Simulation summary

We ran N12-SX on SrSiAs₂(110) surface [I4̄2d, No. 122] (12.6 Å thick film) and found that its electron affinity (EA) is 2.64 eV. When a Te_S center (next to 4 Ag and 2 Y) in CaYAgS₃ [C2/m, No. 12] (1 of 18 replaced) is calculated with DFT-PBEsol, the substitution energy is 1.17 eV. When the (010) surface of MgV2Se4 [C2/m] (5.1 Å film) is calculated with DFT-PBEsol, the surface energy σ is 0.61 J m⁻². When a neutral O interstitial in La12InSn3 [P4/mmm] (32-atom cell, from the pure elements) is calculated with r²SCAN+D3(BJ) (remark: doubtful: it includes the strain energy of another functional's geometry), the formation energy is -4.29 eV. When an Au_Ga center in chalcopyrite CuGaS₂ (1 of 8 replaced) is calculated with DFT-PBEsol, the substitution energy is 2.36 eV. We ran DFT-HSE06 on the (100) surface of Cs2AgAuCl2Br4 [I4/mmm] (11.3 Å film) and found that its surface energy σ is 0.09 J m⁻². We ran DFT-PBEsol on a neutral P vacancy in YPd4P2 [P42/mnm] (28-atom cell, from the pure elements) and found that its formation energy is 2.35 eV. We ran DFT-r2SCAN on the (001) surface of MgScZn3 [Cmcm] (8.7 Å film) and found that its work function Φ is 4.26 eV. When RbCaVI₅Cl [P1, No. 1] is calculated with DFT-HSE06, the highest spin moment of any atom is 1.978 μB. When Pt₆CuAgZn [Fmm2, No. 42] is calculated with AM05, the density of states within about 0.4 eV of the Fermi energy is 0.906 states/eV per atom. We ran HSEsol on an In_Sn center (site 2 of 2) in PbSn₂HgTe₄ [P2/m, No. 10] (doped with 25% indium) and found that its density of states within about 0.4 eV of the Fermi energy is 0.287 states/eV per atom. We ran DFT-HSE06 on In₂BiTe(001) surface [Cmcm, No. 63] (12.3 Å thick film) and found that its VBM depth below vacuum is 4.25 eV. When BeCdZnTe3 [P3m1] is calculated with WC (remark: doubtful: it includes the strain energy of another functional's geometry), the formation energy from the elements is -0.32 eV/atom. We ran r²SCAN+SOC on Zr₄V₈W₄CN₇ [Fmm2, No. 42] (remark: doubtful: it includes the strain energy of another functional's geometry) and found that its mixing energy relative to ZrV₂WN₂ and ZrV₂WC₂ in the Pmma structure is 2.006 meV/atom. When a Sn_Ga center in Al₃GaSb₃As [R3m, No. 160] (1 of 4 replaced) is calculated with DFT-r2SCAN, the substitution energy is 1.18 eV. We ran DFT-PBEsol on BaAg₂Al(101̄0) surface [R3̄m, No. 166] (7.9 Å thick film) and found that its work function Φ is 3.52 eV. When a nanosheet of ZrMoSe₄ [Cm, No. 8] (2-layer) is calculated with r²SCAN+D3(BJ) (remark: doubtful), the electron affinity (EA) is 5.71 eV. We ran DFT-HSE06 on Au₄AgCu₂ [Pbam, No. 55] and found that its density of states within about 0.4 eV of the Fermi energy is 0.257 states/eV per atom. When a Hg_Al center (4-fold site) in Ba₄CaInAl₅ [P6̄m2, No. 187] (1 of 20 replaced) is calculated with DFT-r2SCAN, the substitution energy is -0.11 eV. When ThCl₄(101) surface [I4₁/a, No. 88] (11.5 Å thick film) is calculated with PET-OMat-S (machine-learned potential), the surface energy σ is 0.06 J m⁻². When Pt₅Cu₇(010) surface [C2/m, No. 12] (12.1 Å thick film) is calculated with r²SCAN+SOC, the calculated band gap is 0.00 eV. When Mo substituting for Ni in HfNi2Si2 [I4/mmm] (1 in 10) is calculated with DFT-r2SCAN, the a-axis length is 3.749 angstrom, the c is 9.748 angstrom, the average bond length at the dopant site (4 nearest neighbors) is 2.368 angstrom and the relative variation of the volume per atom is 2.671 %. We ran DFT-r2SCAN on a neutral V_Si center in TaNb₂Si₂ [P4/mbm, No. 127] (relative to the pure elements, supercell of 30 atoms) and found that its formation energy is 2.06 eV. We ran DFT-r2SCAN on a neutral V_N center (next to 1 Al and 5 Sc) in Sc₄AlN₅ [I4/m, No. 87] (30-atom host supercell) (remark: doubtful) and found that its total spin moment ms of the cell is 0.239 μB and its highest spin moment of any atom is 0.016 μB. When a S_O center (next to 1 Se and 2 V) in H₂VSeO₅ [P1̄, No. 2] (1 of 20 replaced) is calculated with mTASK, the calculated gap between the highest occupied and lowest unoccupied levels is 1.810 eV. We ran MACE-MPA-0 (machine-learned potential) on Nb₄CrN₅ [I4/m, No. 87] and found that its lowest zone-centre optic mode frequency (negative when imaginary) is 48.27 cm^-1. We ran DFT-HSE06 on a (010) slab of Cu₂SiS₃ (approximately 11 Å thick, indexed in the unit cell of the ordered structure) and found that its VBM depth below vacuum is 5.33 eV. We ran HSE12s on Zr₂TiNb₂N₅(110) surface [I4mm, No. 107] (4.4 Å thick film) and found that its density of states within about 0.2 eV of the Fermi energy is 0.429 states/eV per atom. We ran DFT-r2SCAN on a neutral Pd_In center in Zr₃Pd₂In [P4/mmm, No. 123] (24-atom host supercell) and found that its mean radial displacement of the defect's first coordination shell (positive outward) is -0.036 angstrom and its largest displacement of a host atom is 0.072 angstrom. We ran DFT-HSE06 on a Bi_Sn center in antiperovskite Ca₃SnO (doped with 12.5% bismuth) and found that its calculated widest band gap in the vicinity of the Fermi level is 0.387 eV and its calculated gap between the highest occupied and lowest unoccupied levels is 0.000 eV. We ran DFT-r2SCAN on the (10-10) surface of LaIr [P63/mmc] (15.4 Å film) and found that its density of states within about 0.2 eV of the Fermi energy is 0.472 states/eV per atom. We ran HSE12s on the (010) surface of ScCr2Te4 [C2/m] (9.9 Å film) and found that its density of states within about 0.2 eV of the Fermi energy is 0.154 states/eV per atom, its spin polarization near the Fermi level is 100 % and its highest spin moment of any atom is 3.809 μB.